First-principles data

DFT (r2SCAN) run on CrNiSb₂ (101̄0) surface (P3̄m1) finished: surface energy = 0.85 J/m2
DFT (r2SCAN) run on Ge₃LaO₁₃PbY₃ (101̄1) surface (P6₃) (remark: may be polar) finished: surface energy = 1.26 J/m2
DFT (r2SCAN) run on N₁₁SbSi₆Sm₂ (201) surface (P4bm) finished: surface energy = 1.80 J/m2
DFT (r2SCAN) run on Pt2BiS (P4/nmm), (001) surface (remark: perhaps lowered by a distortion) finished: surface energy = 0.24 J/m2
r²SCAN+rVV10 run on Al₄As₅In (102) surface (P2₁) finished: surface energy = 0.82 J/m2
DFT (r2SCAN) run on As₄Ba₃Pt₄ (114) surface (Immm) finished: surface energy = 0.67 J/m2
DFT (r2SCAN) run on Sc2Ru3In (P-3m1), (02-21) surface finished: surface energy = 1.72 J/m2
DFT (r2SCAN) run on AsCdP (100) surface (I2₁2₁2₁) finished: surface energy = 0.60 J/m2
DFT (r2SCAN) run on Ge₁₆In₄MgNa₁₂Zn₁₂ (211) surface (I4̄3m) finished: surface energy = 0.26 J/m2
DFT (r2SCAN) run on In2B3Se3 (P-1), (101) surface (remark: perhaps lowered by a distortion) finished: surface energy = 0.12 J/m2
DFT (r2SCAN) run on CdGe₂Se₂ (112̄2) surface (P3̄m1) finished: surface energy = 0.52 J/m2
DFT (r2SCAN) run on PPb (001) surface (Pmma) finished: surface energy = 0.24 J/m2
r²SCAN+rVV10 run on Ag₃Au₂ (103) surface (I4/mmm) finished: surface energy = 1.31 J/m2
DFT (r2SCAN) run on Br₃Cl₁₁Cs₂W₆ (0001) surface (P31c) finished: surface energy = 0.13 J/m2
DFT (r2SCAN) run on Th3As4 (I-43d), (611) surface (remark: may be polar) finished: surface energy = 1.22 J/m2
r²SCAN+rVV10 run on SbTe2 (P-3m1), (11-21) surface finished: surface energy = 0.27 J/m2
DFT (r2SCAN) run on AlCu₄S₅ (110) surface (I4̄) finished: surface energy = 0.61 J/m2
DFT (r2SCAN) run on BeAl2S4 (Fd-3m), (311) surface finished: surface energy = 0.68 J/m2
DFT (r2SCAN) run on Rb₂S₄ScY (011̄2) surface (R3̄m) finished: surface energy = 0.49 J/m2
DFT (r2SCAN) run on GaGeInN₄Zn (110) surface (I4̄) (remark: may be polar) finished: surface energy = 1.94 J/m2
r²SCAN+rVV10 run on BaS₈Sn₇ (022̄1) surface (R3) (remark: perhaps lowered by a distortion) finished: surface energy = 0.43 J/m2
DFT (r2SCAN) run on B₄CoCrV₃ (201̄) surface (Cm), no spin finished: surface energy = 3.85 J/m2
DFT (r2SCAN) run on Be₃Te₄Zn (211) surface (I4̄3m) finished: surface energy = 0.67 J/m2
DFT (r2SCAN) run on pyrochlore lanthanum hafnate (111) surface finished: surface energy = 1.20 J/m2
r²SCAN+rVV10 run on Ag₂GeMgTe₄ (011̄5) surface (R3̄m) (remark: perhaps lowered by a distortion) finished: surface energy = 0.43 J/m2
DFT (r2SCAN) run on WSb6O12 (R-3), (14-50) surface finished: surface energy = 0.11 J/m2
DFT-PBEsol run on FeSb₂ (iron diantimonide) (Pnnm), (210) facet, no spin finished: surface energy = 1.25 J/m2
DFT (r2SCAN) run on Ta3Tc (P4/mmm), (103) surface finished: surface energy = 3.07 J/m2
DFT (r2SCAN) run on Al₂Ca₃Cu₂NdO₁₀ (101̄) surface (P2₁) finished: surface energy = 1.23 J/m2
r²SCAN+rVV10 run on B2NOF7 (P1), (100) surface (remark: may be polar) finished: surface energy = 0.48 J/m2
r²SCAN+rVV10 run on GaInNa₂Sn₄ (110) surface (P2₁) finished: surface energy = 0.60 J/m2
DFT (r2SCAN) run on Cu₂Ga₈La (104) surface (I4/mmm) finished: surface energy = 0.94 J/m2